compound, system, theory, remark, initial-state O 1s binding-energy shift (relative to its element's mean in the defect-free film) [eV], initial-state O 1s binding-energy shift (relative to the same atom without the defect) [eV]
melt-quenched amorphous InGaZnO₄ (quench rate 3 K/ps), "O atom (bonded to 2 In and 1 Ga; to 2 In, 1 Ga and 1 Zn without the defect; 3.16 Å from the defect) at an O vacancy holding one H (charge +1; as H on metal; the missing O was bonded to 1 In, 1 Ga and 2 Zn; nearest metals Zn at 1.7 Å, Zn at 1.8 Å, Ga at 2.1 Å, In at 3.0 Å and Zn at 3.2 Å)", DFT-r2SCAN, "not checked against measurements; a learned potential made the glass; includes a lasting rearrangement of the glass; without the cell's charged background, about 0.2 eV higher per unit of positive charge; with the core hole its sign may differ", -0.17, -0.21